Computed values

Q: What does DFT (r2SCAN) give for V_O + H near the interface of a-ZrO₂ on a-Al₂O₃ (0.9 Å from interface 1 on the amorphous Al₂O₃ side) (remark: one site in one model; includes a wider rearrangement of the stack; a lower structure may be missing; the passivant doesn't stay bonded at the defect; a nearby site is lower; a lower state of another sort isn't counted; its depth differs with its charge; not checked against measurements)?
A: The EB, positive when bound, relative to interstitial H 4.7 Å deep in amorphous Al₂O₃, EF = E_VBM of amorphous ZrO₂ is -0.23 eV and the binding energy (positive if bound) relative to interstitial H 4.7 Å into the amorphous Al₂O₃, Fermi level at mid-gap of amorphous ZrO₂ is -0.23 eV.